Simulation summary

At the ωB97X-D3(BJ) level, gaseous Bi(OtBu) (name: (tert-butoxo)bismuth) shows a Bi-O distance of 2.059 Å.